We ran RPBE//rev-vdW-DF2 on Mo(N(CH3)2)3 → Mo(N(CH3)2)2 + N(CH3)2 (all species adsorbed, Mo3Si(110), Si termination) and found that its activation barrier from the adsorbed reactant is 0.30 eV.
We ran r2SCAN-D4//ωB97X-D3(BJ) on the gas-phase dissociative ionization e⁻ + BCl(NMe3) → BCl⁺ + NMe3 + 2 e⁻ (remark: not checked against measurements) and found that its thermochemical threshold energy at 0 K is 10.18 eV.
When the aqueous cleavage of the Si-Sn bond of Si(OH)3-SnH3 (a cluster model of SiGeSn) by F⁻ (3 further explicit waters, etchant at 1 mol/L, associative path) is calculated with r2SCAN-D4/SMD//B3LYP-D4 (remark: this method missed its lab check; the change with temperature is unreliable), the log10 of the Eyring rate per bond in s⁻¹ (80 °C, 1 mol/L of etchant) is 6.7.
We ran PBEsol on randomly located hydrogen interstitial defects (H_i) in molybdenum (space group Im-3m, cubic) (3.0 per 100 lattice sites) and found that its density of states at the Fermi level is 0.57 states/(eV atom).
When atomic N adsorbed on α-cristobalite SiO2(101) with 2.4 OSiMe3 and 2.4 OH per nm² (coverage 0.61 per nm², reacted: CH3N (with CH3 from the surface, on Si)) is calculated with RPBE-D3//r2SCAN+rVV10 (remark: not checked against measurements; one of several forms of this termination; other products may be lower), the reactive adsorption energy from the gas (negative if exothermic) is -3.69 eV.
When the reaction SiH2Cl2(g) → SiHCl2* + H* (dissociative adsorption) at the two atoms of one dimer (bare Si and bare Si) on clean Si(001)-(2×1) with a single substitutional Sn in the top layer, at the nearest equivalent site not directly bonded to the reaction site (2.36 nm² cell) is calculated with HSE06-D3(BJ)//r2SCAN+rVV10 (remark: not checked against measurements), the adsorption energy before reaction (negative if bound) is -0.68 eV and the reaction energy (from the separated reactants to the product) is -2.48 eV.
When an O atom (bonded to 2 Ga; to 3 Ga without the defect; 2.11 Å from the defect) at an O vacancy holding one H (charge +1; as H on metal; the missing O was bonded to 3 Ga; nearest metals Ga at 2.0 Å, Ga at 2.2 Å, Ga at 2.7 Å, Ga at 3.0 Å and Ga at 3.3 Å) in amorphous indium-gallium oxide (1:5 In:Ga) is calculated with r2SCAN (remark: such values missed their lab check; a learned potential made the glass; includes a lasting rearrangement of the glass; the sign means little, as η is near 1), the quadrupole coupling C_Q of ¹⁷O is 4.48 MHz and the field-gradient asymmetry η is 0.97.
When an O atom (bonded to 2 In, 1 Ga and 1 Zn; 2.80 Å from the defect) at an O vacancy holding one H (charge +1; as H on metal; the missing O was bonded to 3 In and 1 Ga; nearest metals Ga at 1.9 Å, In at 2.2 Å, In at 2.4 Å, In at 2.6 Å and Ga at 3.6 Å) in amorphous InGaZnO4 is calculated with r2SCAN (remark: such values missed their lab check; a learned potential made the glass), the quadrupole coupling C_Q of ¹⁷O is 4.54 MHz and the field-gradient asymmetry η is 0.55.
When Nb(CH3)2Cl2* → Nb(CH3)2Cl* + Cl* on the Si-terminated NbSi2(10-12) surface is calculated with harmonic transition-state theory on optB88-vdW//rev-vdW-DF2 (remark: the same calculation in rev-vdW-DF2 missed its lab check on barriers; the surface itself rearranges; the barrier may be far too high, as the path may not begin at the reactant's lowest pose), the log10 of the forward rate constant in s⁻¹ (200 °C) is 4.9, the log10 of the forward rate constant in s⁻¹ (300 °C) is 6.3, the log10 of the forward rate constant in s⁻¹ (400 °C) is 7.3 and the log10 of the backward rate constant in s⁻¹ (300 °C, per site at unit coverages) is 2.5.
We ran one-shot HSE06 on r2SCAN+rVV10 orbitals and geometries on a free-standing Hf0.5Zr0.5O2 slab (parent phase: polar orthorhombic Pca21, orientation: (010), cation layers: 2) (polar axis c, Hf and Zr in alternate planes, with 2 H2O taken up on each face per 27 Å² cell) (remark: the same calculation in r2SCAN+rVV10 missed its lab check) and found that its surface energy (mean of both faces, relative to the crystal and free H2O at 0 K) is -0.02 J/m2.
We ran transition-state theory on rev-vdW-DF2//r2SCAN+rVV10 on the reaction MoOCl3* + H2 → MoHOCl2* + HCl on amorphous HfO2 substrate with 6.7 OH sites per square nanometer bearing the surface-bound MoOCl3 and Cl fragments of a dissociated MoOCl4 molecule (1.19 nm² cell, gas at 10 Pa) (remark: not checked against measurements; a lower path may exist; one patch of a glass that a learned potential made; other bonds change too; the precursor's own reaction is doubtful; the reference surface relaxed to a lower form) and found that its log10 of the net rate per site in s⁻¹, ignoring competing reactions (150 °C) is -12.0, its log10 of the net rate per site in s⁻¹, ignoring competing reactions (250 °C) is -9.2, its log10 of the net rate per site in s⁻¹, ignoring competing reactions (350 °C) is -7.4 and its log10 of the net rate per site in s⁻¹, ignoring competing reactions (450 °C) is -6.0.
When an isolated neutral K–As atom pair (lowest electronic state found) is calculated with scalar-relativistic r2SCAN, the highest occupied orbital energy (1.8 Å apart) is -3.93 eV, the highest occupied orbital energy (2 Å apart) is -3.82 eV, the highest occupied orbital energy (2.2 Å apart) is -3.38 eV, the highest occupied orbital energy (2.4 Å apart) is -3.15 eV and the highest occupied orbital energy (2.6 Å apart) is -2.96 eV.
We ran LAK on r2SCAN geometries on an O atom (bonded to 4 In at 2.14 to 2.20 Å) in amorphous In-Ga-Zn-O (In:Ga:Zn = 3:1:1) (defect-free, quenched sample 2) (remark: such values missed their lab check; a learned potential made the glass; the sign means little, as η is near 1) and found that its quadrupole coupling C_Q of ¹⁷O is -1.76 MHz.
We ran rev-vdW-DF2//r2SCAN+rVV10 on the reaction Mo(MeCp)(CO)2(NO) → Mo(MeCp)(CO)(NO)* + CO (Mo(MeCp)(CO)2(NO) = dicarbonyl(methylcyclopentadienyl)(nitrosyl)molybdenum) on TiN(111), with a full layer of O in the places of the next N, and H on one O in three (0.93 nm² cell) (remark: not checked against measurements) and found that its reaction energy (from the separated reactants to the adsorbed products) is 0.50 eV, its reaction energy (from the separated reactants to the separated products) is 0.74 eV, its reaction energy (from the separated reactants to the separated products, with the surface annealed) is 0.64 eV and its desorption energy of the gaseous product is 0.24 eV.
When a single Ni adatom on free-standing monolayer h-BN with one B monovacancy under 2% biaxial tensile strain is calculated with r2SCAN+rVV10 (remark: this method missed its lab check), the binding energy (at its deepest site, against the free atom, positive if bound) is 8.06 eV, the energy relative to the free atom (at the transition state for passing through) is -7.31 eV, the energy relative to bulk Ni (at its deepest site) is -3.21 eV, the energy relative to bulk Ni (at the transition state for passing through) is -2.47 eV, the energy relative to an adatom on the pristine sheet (at its deepest site) is -7.25 eV and the energy relative to an adatom on the pristine sheet (at the transition state for passing through) is -6.51 eV.
We ran RPBE//rev-vdW-DF2 on the reaction CoH(PF3)4(g) + SiH3CH3(g) → CoSi(s) + 4 PF3(g) + 3/2 H2(g) + CH4(g) (remark: this method missed its lab check, putting depositions too far uphill) and found that its electronic reaction energy is 0.00 eV, its reaction free energy with each gas at 1 bar (200 °C) is -3.32 eV, its reaction free energy with each gas at 1 bar (300 °C) is -3.95 eV and its reaction free energy with each gas at 1 bar (400 °C) is -4.58 eV.